Calculations on (NO)(ClF2) in Cm with the Bethe-Salpeter equation for an X-ray absorption spectrum (on r2SCAN's bands) yield a X-ray absorption cross section at the first maximum of the oxygen K edge from the Bethe–Salpeter equation of 9.054 Mb.